Computed values

r2SCAN with a full core hole run on amorphous InGaZnO4 (a-InGaZnO4), O atom (neighbours Ga at 1.85 Å (which has 4 O), Zn at 1.89 Å (3 O), Zn at 1.98 Å (4 O); 3.93 Å from the defect) at an O vacancy (charge +2; the missing O was bonded to 2 Ga and 1 Zn; nearest metals Zn at 1.8 Å, Ga at 2.2 Å, Ga at 2.3 Å, Zn at 2.9 Å and Zn at 3.4 Å), 1 eV broadening applied, energy calibrant: measured ZnO peak (remark: not checked against measurements; a learned potential made the glass) finished: O K-edge absorption cross section at the 1st of 3 peaks = 0.74 Mb, O K-edge XAS intensity at the top of peak 2 of 3 (as a cross section) = 1.14 Mb, peak absorption cross section σ_peak at the oxygen K edge (3rd peak out of 3) = 0.46 Mb